crystal; symmetry; method; remark; density [g cm⁻³]; observed
hexagonal SrYbSi4N7; No. 186; r2SCAN; -; 5.18; -
orthorhombic TaSe3 (tantalum triselenide); No. 59; r2SCAN+rVV10; elastically unstable; 7.63; -
orthorhombic ZrSiAs; No. 62; r2SCAN; elastically unstable; 5.92; -
orthorhombic Ba2MgWN4; No. 59; r2SCAN; elastically unstable; 6.24; -
tetragonal Lu2Ru3Si5; No. 128; r2SCAN; -; 8.48; -
orthorhombic YbAu3; No. 59; r2SCAN; -; 16.2; -
orthorhombic NiCo2O4 (nickel cobalt oxide); No. 74; r2SCAN+U; -; 5.91; NiCo2O4 (spinel, Fd-3m): density 5.99 g/cm³ (powder, theoretical (X-ray) density)
La2NiPt3Al4; P-4m2; r2SCAN; elastically unstable; 8.94; -
Fe3Al; P63/mmc; r2SCAN; -; 6.59; Fe3Al (Fm-3m): density 6.72 g/cm³
Au3In2; P-3m1; r2SCAN; elastically unstable; 12.9; -
BaMnS3; P63/mmc; r2SCAN; elastically unstable; 4.29; -
monoclinic LaAu2Sn2; No. 11; r2SCAN; -; 10.4; -
Tb7RuI12; R-3; r2SCAN+rVV10; -; 6.14; -
cubic GdPb3; No. 221; r2SCAN; -; 11.2; -
orthorhombic MgCrVO4; No. 74; r2SCAN+U; -; 4.31; -
rhombohedral LaScO3 (lanthanum scandium oxide); No. 167; r2SCAN; -; 5.79; LaScO3 (perovskite, Pnma): density 5.786 g/cm³ (from unit-cell volume)